When Al4CO4 (aluminum tetraoxycarbide) (Cmc21, #36) (+2.25% shear strain between [010] and [100]) is calculated with PBEsol, the median photon energy hν for optical transitions is 8.780 eV, the E_strained − E_unstrained is 1.161 meV/atom and the shearing stress (τ) is 1.367 GPa.
When A15 Ta3Sb is calculated with LAK, the ΔHf is -0.13 eV atom⁻¹.
We ran PBEsol on RbBrI6 (C2/m, #12) (on the lattice of CsBrI6) and found that its calculated band gap is 0.60 eV.
When Ti3MoC3N (R3m, #160) (-2.25% biaxial strain in the (10-10) plane, other dimensions held) is calculated with r2SCAN, the near-Fermi-level density of states (DOS, window half-width ≈ 0.2 eV) is 0.345 states/eV per atom and the average in-plane normal stress (+ tensile, − compressive) is -18.13 GPa.
When VCo2Pb (Fm-3m, #225) is calculated with HSE06 (remark: doubtful: the cell isn't fully relaxed), the near-Fermi-level density of states (DOS, window half-width ≈ 0.2 eV) is 0.616 states/eV per atom, the spin polarisation of the electronic states near the Fermi level is -55.64 % and the max. atomic spin moment ms is 1.539 μB.
When Ta2Nb4As3Bi3 (Cm, #8) (+3% biaxial strain in the (100) plane, other dimensions held) is calculated with r2SCAN, the mean NN distance is 2.734 Å, the minimum first-shell distance around Nb is 2.642 Å and the maximum distance from Nb to its first-shell neighbors is 2.939 Å.
We ran MGGAC on K2MgIBr3 (Immm, #71) (at 1.5 GPa) and found that its strong optical absorption onset E_onset at 10 μm⁻¹ is 6.492 eV, its power reflection coefficient at 589 nm is 6.786 %, its optical constant n at 589 nm is 1.704, its imaginary refractive index (589 nm) is 0.000, its optical constant n at 193 nm is 2.177 and its imaginary refractive index (193 nm) is 0.141.
When Pt5NiAu4 (P4/mmm, #123) is calculated with MACE-MPA-0 (machine-learned potential), the cell volume per atom is 16.1 Å3/atom.
When TaMnIr2 (Pmmm) (+1.5% biaxial strain in the (001) plane) is calculated with LDA (remark: not the ground state), the near-Fermi-level density of states (DOS, window half-width ≈ 0.4 eV) is 0.901 states/eV per atom and the max. atomic spin moment ms is 1.900 μB.
When Ga2AlB2N5 (Imm2, #44) (+1.8% shear strain between [010] and [001]) is calculated with HSE06, the strong optical absorption onset E_onset at 10 μm⁻¹ is 5.557 eV, the power reflection coefficient at 589 nm is 13.83 %, the optical constant n at 589 nm is 2.184, the imaginary refractive index (589 nm) is 0.000, the optical constant n at 193 nm is 2.701 and the imaginary refractive index (193 nm) is 0.362.
We ran r²SCAN+SOC on CaPdPtGe2 (I-4m2, #119) and found that its ΔHf is -0.76 eV atom⁻¹.
We ran rMGGAC on LiCd2InSe4 (I-42m, #121) (+3% biaxial strain in the (001) plane) and found that its calculated lowest direct band-gap energy E_dir is 2.225 eV.
We ran r2SCAN on TaGe2 (tantalum digermanide) (Pnma, #62) (on the lattice of MoGe2) and found that its mean NN distance is 2.568 Å and its mean Ta-site bond distance (CN = 9) is 2.677 Å.
We ran PBEsol on Pt2NiPdGe2 (P-4m2, #115) and found that its near-Fermi-level density of states (DOS, window half-width ≈ 0.2 eV) is 0.183 states/eV per atom.
When TiFe4Ir (F-43m, #216) (-1.2% uniaxial strain along [001]) is calculated with rVV10, the cell volume per atom is 12.6 Å3/atom.
We ran r2SCAN on MnCoC2 (Pm) and found that its net magnetization is 0.88 Bohr magnetons per atom.